| Crystal | Space group | System | experiment | Method | Remark | Result |
|---|---|---|---|---|---|---|
| In2MgH8 | P-3m1, trigonal | - | - | LDA | - | formation energy 0.1 eV/atom |
| Ir3PtGe2Si2 | Amm2, orthorhombic | cell parameters taken from PtNi3Ge2Si2 | - | PBE | - | computed band gap 0.0 eV |
| ZnHg2CdTe4 | Pmm2, orthorhombic | - | - | LAK | - | mean electron effective mass 0.04 m_e |
| SnO2 | P4_2/nmc, tetragonal | cell parameters taken from ZrO2 | SnO2 (P42/mnm): band gap 3.5 eV (n-type electrode) | GW (G₀W₀@PBE) | - | computed smallest direct gap 2.087 eV |
| stannite-type InZn2CuSe4 | - | pressure: 2 GPa | - | PBE | - | change in volume -3.308 % |
| Zn2HgMgTe4 | P-4m2, tetragonal | - | - | r²SCAN | - | formation energy -0.6 eV/atom |
| Mg4SSeTe2 | P-42m, tetragonal | - | - | MACE-MPA-0 (machine-learned potential) | - | volume 30 Å³/atom |
| LaTiNO2 | Pmma | - | - | PBE | - | computed smallest direct gap 0.868 eV |
| MnCuO2 | C2/m, monoclinic | uniaxial strain ε = -0.75% along [010] | - | PBEsol | doubtful | density of states within about 0.2 eV of the Fermi level 0.099 states/eV per atom; spin polarisation near the Fermi level 29.66 %; uniaxial stress, positive in tension -1.657 GPa |
| Sn5S4Se | Immm, orthorhombic | - | - | PBE | - | lattice constant a 4.164 Å; lattice constant b 5.898 Å; lattice constant c 20.82 Å; density 5.201 g/cm³; mean distance to the nearest neighbour 2.923 Å |
| BaAlSiH | P3m1 | +1% biaxial strain in the (10-10) plane | - | r2SCAN+D3(BJ) | - | computed band gap 0.9 eV |
| CdGe2I6 | P-3m1, trigonal | +1% biaxial strain parallel to (0001) | - | rev-vdW-DF2 | - | strain normal to the (0001) plane -0.736 % |
| PbSiGe2 | P3m1 | - | - | LDA | - | density of states at the Fermi level 0.239 states/eV per atom; mean Fermi velocity 4.490 10⁵ m/s |
| ZnMnS2 | Cm, monoclinic | - | - | MACE-MPA-0 (machine-learned potential) | - | formation energy -0.7 eV/atom |
| AgSbTi2O6 | R3, rhombohedral | -2.25% biaxial strain parallel to (0001), zero out-of-plane strain | - | PBE | - | hole mass (harmonic mean over directions) 1.479 m_e; energy relative to the unstrained cell 11.32 meV/atom; mean in-plane stress, positive in tension -5.855 GPa |
| InSbSe3 | R3m, rhombohedral | -1.5% biaxial strain parallel to (0001) | - | PBEsol+D3 | - | volume 25 Å³/atom |
| InSc3O6 | R3, rhombohedral | uniaxial strain ε = -1.2% along [0001] | - | MACE-MPA-0 (machine-learned potential) | - | energy relative to the unstrained cell 1.088 meV/atom; uniaxial stress, positive in tension -2.340 GPa |
| half-Heusler BiPtDy | - | - | - | HSEsol | - | computed band gap 0.0 eV |
| AuO2 | Fmmm, orthorhombic | +3% biaxial strain parallel to (001), zero out-of-plane strain | - | LAK | - | computed band gap 0.0 eV |
| Ta2O5 | I4/mmm | - | - | BLYP | - | energy relative to the Cm structure 10.72 meV/atom |
| Al3Ga3PAs5 | P3m1, trigonal | - | - | r²SCAN | - | bulk modulus 78 GPa |
| Te2MoO9 | P-3m1 | - | - | PET-OMat-S (machine-learned potential) | - | volume 14 Å³/atom |
| Mo2Se3Te | P3m1, trigonal | +2.4% biaxial strain parallel to (0001), zero out-of-plane strain | - | PBE+D3(BJ) | - | energy relative to the unstrained cell 14.38 meV/atom; mean in-plane stress, positive in tension 4.558 GPa |
| ZnCdMgSe3 | P3m1, trigonal | - | - | MACE-MPA-0+D3(BJ) (machine-learned potential) | - | volume 26 Å³/atom |
| cristobalite-like BPO4 | - | +1% [100] uniaxial strain, lateral dimensions fixed | - | r²SCAN | - | mean distance to the nearest neighbour 1.475 Å |
| LaScAl2O6 | Fm-3m | - | - | r²SCAN | - | volume 10 Å³/atom |
| Mg2InAl3O8 | R-3m | -3% biaxial strain in the (10-10) plane | - | SevenNet-l3i5 (machine-learned potential) | - | energy relative to the unstrained cell 20.29 meV/atom; mean in-plane stress, positive in tension -10.44 GPa |
| InScN2 | P-3m1, trigonal | - | - | PBE | - | lattice constant a 3.268 Å; lattice constant c 15.93 Å; density 6.350 g/cm³; mean distance to the nearest neighbour 2.297 Å; shortest distance from N to its first shell of neighbours 2.259 Å; longest distance from N to its first shell of neighbours 2.340 Å |
| Sn2GeTe3 | P-3m1, trigonal | uniaxial strain ε = +1.2% along [1-100] | - | LDA | - | mean transverse strain -0.418 % |
| Sn3N4 | I-43d, cubic | - | - | LDA | - | lowest optical phonon at the zone centre (negative if imaginary) 89.24 cm⁻¹ |
| TaNSe | P2_1/c, monoclinic | uniaxial strain ε = +0.8% along [010] | - | r²SCAN | - | lattice constant a 5.489 Å; lattice constant b 5.778 Å; lattice constant c 5.605 Å; density 10.35 g/cm³; mean distance to the nearest neighbour 2.252 Å; shortest distance from Se to its first shell of neighbours 2.627 Å |
| ZrMo3S8 | P-6m2 | - | - | PBE+D3(BJ) | - | volume 18 Å³/atom |